First-principles data

According to r²SCAN, La₃Mg₂Ga (Cmmm) (remark: metallic, and in good metals electrons carry most of the heat) has an electronic contribution to the thermal conductivity at room temperature (Wiedemann–Franz law) of 4.6 W m-1 K-1, a Pugh's ratio B/G of 1.78, a longitudinal wave velocity of 3.72 km s⁻¹, a transverse acoustic velocity of 2.10 km s⁻¹, an average sound speed v_avg of 2.34 km s⁻¹, a Debye temperature (ΘD) of 225 K and a lower limit of lattice thermal conductivity of 0.46 W m-1 K-1.
According to r²SCAN+rVV10 shifted to the HSE06 gap, Ba6Te5S (C2/m) has a refractive index in the long-wavelength limit of 2.30, an optical permittivity ε_opt of 5.30, a real part of the complex refractive index at 589 nm of 2.50, an optical anisotropy Δn in the long-wavelength limit of 0.002, a 589 nm birefringence of 0.004 and a direct absorption onset at α = 1 μm⁻¹ of 2.69 eV.
According to r²SCAN, Sc₄Rh₃Ag (P4/mmm) has a shortest Sc–Rh bond length of 2.76 Å and a shortest Sc–Ag bond length of 2.98 Å.
According to r²SCAN, LaScMgSn₂ (I-4m2) has a shear modulus μ of 33.8 GPa, a Young's modulus (Y) of 85.5 GPa, a Poisson ratio of 0.26, a ρ_calc of 5.45 g/cc, a bulk modulus B of 60.1 GPa and an A^U of 0.09.
According to r²SCAN, Ca₂(PO₄)Br (Pbcm) has a shortest P–O bond length of 1.54 Å, a shortest Ca–O bond length of 2.40 Å and a shortest Ca–Br bond length of 2.91 Å.
According to r²SCAN, Ca₂N₂Br (C2/c) has a ratio of absorption cross-section to particle volume for a small sphere suspended in water at wavelengths of 400 to 700 nm of 1.4 μm²/μm³ and a ratio of absorption cross-section to particle volume for a small sphere suspended in water at wavelengths of 700 to 1350 nm of 18 μm²/μm³.
At the r²SCAN level, CrMnCoSi (F-43m) shows a Cr atomic magnetic moment μ(Cr) of 2.22 μ_B, a Mn atomic magnetic moment μ(Mn) of -1.54 μ_B and a Co atomic magnetic moment μ(Co) of 1.31 μ_B.
According to r²SCAN, ScMg2Sn2 (Cmcm) has a shear modulus μ of 38.4 GPa, a Young's modulus (Y) of 94.5 GPa, a Poisson ratio of 0.23, a ρ_calc of 4.83 g/cc, a bulk modulus B of 57.9 GPa and an A^U of 0.21.
According to r²SCAN+rVV10, BaSbS₂F (P-1) has an E_hull of 0.0 meV atom⁻¹, a cohesive energy Ec of 4.41 eV per atom, a ρ_calc of 4.54 g/cc and a SOC-corrected formation energy of -1.998 eV per atom.
According to r²SCAN, Sc₆Zn₃Ga (P2₁/m) has a Ga 4p electron count per atom (filled states) of 2.9 and a centre of gravity of the occupied Ga 4p states with respect to the Fermi energy of -2.11 eV.
At the r²SCAN level, Cs2NaPO4 (P21/m) shows an average QTAIM atomic volume of Cs of 32.5 Å^3, an average QTAIM atomic volume of Na of 8.4 Å^3, an average QTAIM atomic volume of P of 2.9 Å^3 and an average QTAIM atomic volume of O of 17.1 Å^3.
According to HSE06, C₁₆H₁₄CuO₆ (P2₁/c) has a largest sphere-integrated Cu moment magnitude of 0.78 μ_B.
According to r²SCAN+rVV10 shifted to the HSE06 gap, C₂₆H₃₀N₈NiS₄ (P-1) has a refractive index in the long-wavelength limit of 1.89, an optical permittivity ε_opt of 3.59, a real part of the complex refractive index at 589 nm of 2.02, an optical anisotropy Δn in the long-wavelength limit of 0.438, a 589 nm birefringence of 0.532 and a direct absorption onset at α = 1 μm⁻¹ of 2.56 eV.
According to r²SCAN+rVV10 shifted to the HSE06 gap, K2LiGeCl5 (Cmc21) has a direct absorption onset at α = 1 μm⁻¹ of 4.08 eV, a computed onset energy in excess of the band gap Eg of 0.22 eV, a direct absorption onset at α = 10 μm⁻¹ of 4.14 eV, an absorption coefficient at 589 nm from direct transitions of 0.00 per μm and a maximum theoretical PV efficiency for a 0.5-micrometer-thick absorber (direct absorption only) of 0.0 %.
At the r²SCAN level, Y₂Ni₄As₃P (P-4m2) shows a K0 of 138 GPa.
At the r²SCAN level, YSe (yttrium monoselenide) (P6₃/mmc) shows a ratio of absorption cross-section to particle volume for a small sphere suspended in water at wavelengths of 400 to 700 nm of 46 μm²/μm³ and a ratio of absorption cross-section to particle volume for a small sphere suspended in water at wavelengths of 700 to 1350 nm of 6.9 μm²/μm³.
At the r²SCAN level, ErNi₄B (P6/mmm) shows a reflectivity at 450 nm of 59 %, a reflectivity at 550 nm of 62 %, a reflectivity at 633 nm of 62 % and a reflectivity at 650 nm of 62 %.
At the r²SCAN level, CrNi₁₄Zn (P4/mmm) shows a mean atoms-in-molecules (AIM) charge on Cr of 0.83 e, a mean atoms-in-molecules (AIM) charge on Ni of -0.08 e and a mean atoms-in-molecules (AIM) charge on Zn of 0.33 e.
According to r²SCAN, Na2SnTeO6 (P-31c) has a Pugh's ratio B/G of 3.36, a longitudinal wave velocity of 4.53 km s⁻¹, a transverse acoustic velocity of 2.09 km s⁻¹, an average sound speed v_avg of 2.36 km s⁻¹, a Debye temperature (ΘD) of 297 K and a lower limit of lattice thermal conductivity of 0.87 W m-1 K-1.
At the r²SCAN level, Nb₂B₃ (Cmcm) shows a Nb 4d PDOS at EF (states/eV/Nb atom) of 0.54 and a B 2p PDOS at EF (states/eV/B atom) of 0.072.
According to r²SCAN, FeRh₄Ge₂ (R-3m) has an average QTAIM atomic volume of Fe of 9.3 Å^3, an average QTAIM atomic volume of Rh of 16.6 Å^3 and an average QTAIM atomic volume of Ge of 12.6 Å^3.
According to r²SCAN, Y2CuAl2 (C2/m) (remark: metallic, and in good metals electrons carry most of the heat) has a Pugh's ratio B/G of 1.73, a longitudinal wave velocity of 5.42 km s⁻¹, a transverse acoustic velocity of 3.10 km s⁻¹, an average sound speed v_avg of 3.44 km s⁻¹, a Debye temperature (ΘD) of 367 K and a lower limit of lattice thermal conductivity of 0.83 W m-1 K-1.
According to r²SCAN, ScZrTi (P-3m1) has an imaginary dielectric function ε2 (interband only) at 0.5 eV of 55, an imaginary dielectric function ε2 (interband only) at 0.75 eV of 43, an imaginary dielectric function ε2 (interband only) at 1 eV of 46, an imaginary dielectric function ε2 (interband only) at 1.25 eV of 37, an imaginary dielectric function ε2 (interband only) at 1.5 eV of 32 and an imaginary dielectric function ε2 (interband only) at 2 eV of 25.
At the r²SCAN+rVV10 level, KNaBeCl₄ (P2₁/m) shows a formation energy of -2.0 eV per atom.